Computed values

formula & symmetry & case & method & density of states within about 0.2 eV of the Fermi level [states/eV per atom] & mean Fermi velocity [10⁵ m/s] \\
\hline
MgSc & No. 221 & using the MgEr cell parameters & GGA-PBEsol & 1.357 & 3.051 \\